With the study of a defect (r2SCAN+rVV10, against HSE06's band edges), we obtain for sodium replacing strontium (Na_{Sr}) in SrAgSF (space group P4/nmm, #129) a formation energy of the defect with the Fermi level at mid-gap, under growth conditions that favour it of 0.14 eV.

Calculations on a hydrogen interstitial (Hᵢ) in Na₃SbO (space group Cm, #8) with the study of a defect (r2SCAN+rVV10, against HSE06's band edges) yield a formation energy of the defect with the Fermi level at mid-gap, under growth conditions that favour it of 0.94 eV.